Within r2SCAN, the (201) tetragonal Pt$_7$Ta surface in P4/mmm is found to have an E$_{surf}$ of 1.84 J/m². Within r2SCAN, orthorhombic Al$_9$Cu$_5$Fe$_{15}$ in Cmmm is found to have a ρ$_{calc}$ of 6.50 g/cm^3, a formation energy with respect to competing phases of 76 meV atom⁻¹, an E$_{coh}$ of 4.34 eV per atom and a density of states at the Fermi level of 0.46 per eV per atom.